Computed values

rev-vdW-DF2 predicts that the (110) surface of BaSiF6 (space group Fm-3m) (12.1 Å film) has a theoretical bandgap energy of 4.65 eV.
r2SCAN predicts that Ba6MoW3O18 (space group R3) has an average volume per atom of 14.9 A^3/atom.
SOGGA11 predicts that K2AuCoO4 (space group Pm) has a maximum local spin moment of 1.514 Bohr magnetons.
MACE-MPA-0 (machine-learned potential) predicts that SrPt2GaAl (space group I-4m2) has a compression modulus of 81 GPa.
r2SCAN predicts that an In substitutional on Mn in MnCr2SnO6 (space group R3) (site fraction 1/4) has a net spin magnetization integrated over the cell of 9.926 Bohr magnetons and a maximum local spin moment of 4.273 Bohr magnetons.
GAM gives a neutral Pd antisite on the Zn site in Pd8Zn2P (space group P4/mmm) (supercell size: 44 atoms) a DOS within ~0.4 eV of EF of 0.631 states/eV per atom.
PBEsol predicts that Nb2WMo4 (space group Fmm2) has a compression modulus of 257 GPa.
r2SCAN gives K4AgAu3C8 (space group Fmmm) a conduction-band effective mass of 0.30 m₀.
LDA gives a sheet of MoSSe (space group Pmmn) (2 layers) an electron affinity (EA) of 4.42 eV.
PBEsol predicts that an Au substitutional on Ni (12-fold site) in LaNi6Cu6 (space group C2/m) (site fraction 1/12) has a DOS within ~0.4 eV of EF of 0.775 states/eV per atom.
r2SCAN+rVV10 gives the (010) face of Cu2ZnSiO4 (space group C2/m) (d_slab = 5.6 Å) a valence band maximum below the vacuum level of 5.21 eV.
HSE06 gives a C substitutional on N (site 2 of 2) in Ga7N2P2As3 (space group P1) (site fraction 1/4) (remark: doubtful: it includes the strain energy of another functional's geometry) a ΔE_sub of 1.99 eV.